DFT results

- Ca2IrZn [Amm2]: DFT-r2SCAN mean atoms-in-molecules (AIM) charge on Ca 1.33 e, mean atoms-in-molecules (AIM) charge on Ir -2.01 e, mean atoms-in-molecules (AIM) charge on Zn -0.66 e
- tetragonal UCs2O4 [I4/mmm]: DFT-HSE06 calculated minimum direct band gap 3.81 eV, calculated band gap with SOC 3.01 eV, calculated smallest direct gap including spin–orbit coupling (SOC) 3.45 eV
- hexagonal PdHfSi [P-62m]: DFT-r2SCAN interband ε2 at 0.5 eV 42, interband ε2 at 0.75 eV 36, interband ε2 at 1 eV 33, interband ε2 at 1.25 eV 26, interband ε2 at 1.5 eV 21, interband ε2 at 2 eV 18
- rhombohedral Sr3SeO6 [R-3]: DFT-r2SCAN average volume per atom 13.8 Å3/atom
- RhIrZn4Si2 [P-6m2]: DFT-r2SCAN elastic modulus c11 299 GPa, elastic modulus c12 178 GPa, elastic modulus c13 60.6 GPa, elastic modulus c33 263 GPa, elastic modulus c44 57.0 GPa
- Cs2TlYF6 [Fm-3m]: DFT-r2SCAN effective mass of electrons 0.85 m_e
- VW2Se2S4 [P3m1]: r2SCAN+rVV10 magnetic moment 0.11 Bohr magnetons per atom
- tetragonal ZnPt4 [I4/m]: DFT-r2SCAN unscreened Drude plasma energy 3.51 eV, smallest eigenvalue of the unscreened plasma frequency tensor 3.28 eV, −ε′/ε″ (633 nm) 0.27, αs (opaque sample) 33 %, visible light transmittance of a 10 nm film 12 %, hyperbolic spectral bandwidth Δ(ħω) 0.00 eV
- hexagonal Ga4Mg7 [P-6m2]: DFT-r2SCAN (remark: metallic, and in good metals electrons carry most of the heat) Pugh's ratio B/G 1.63, longitudinal wave speed cL 5.26 km s⁻¹, transverse sound velocity 3.06 km s⁻¹, average sound velocity 3.39 km s⁻¹, θ_Debye 372 K, minimum lattice thermal conductivity 0.86 W/mK
- monoclinic V2TiSrO8 [C2/m]: DFT-r2SCAN electron DOS effective mass 1.7 m_e, electron effective density of states (Nc) at room temperature 5.4e+19 per cm³, energy difference between the first and second conduction bands 0.46 eV, hole effective mass 2.4 m_e, hole density-of-states effective mass 3.4 m_e, valence-band effective DOS at room temperature 1.6e+20 per cm³
- Pr3NbO7 [Cmcm]: DFT-r2SCAN Pugh's ratio B/G 1.78, longitudinal wave speed cL 6.06 km s⁻¹, transverse sound velocity 3.44 km s⁻¹, average sound velocity 3.82 km s⁻¹, θ_Debye 465 K, minimum lattice thermal conductivity 1.2 W/mK
- monoclinic C7H7IO2 [P2_1]: r2SCAN+rVV10 calculated minimum direct band gap 2.40 eV, calculated band gap with SOC 2.30 eV